## Sn₄C₉Si₃ (P3m1, No. 156)
rVV10 results
cell volume per atom: 13 Å³/atom

## WO3 (Pm-3m), +1.6% uniaxial strain along [001]
PBEsol results
softest optical mode frequency at q = 0 (negative if unstable): -347.5 cm⁻¹

## hafnium germanate (Pc, No. 7)
PBE results
electron effective mass m*: 0.53 m₀

## ordered Ga₀.₅Al₀.₅Sb (P3m1, No. 156)
LDA results
softest optical mode frequency at q = 0 (negative if unstable): 43.01 cm⁻¹